Computed values

the reaction Ni(tmeda)Cl2* + H* → Ni(tmeda)Cl* + HCl* on Ni/Si-terminated NiSi(010) (axes b < a < c) (tmeda: tetramethylethylenediamine) was studied in RPBE//rev-vdW-DF2 (remark: this method puts whole depositions too far uphill; may include a sideways shift of the top layer, which this method favours), where its reaction energy with each species adsorbed separately equals 0.77 eV.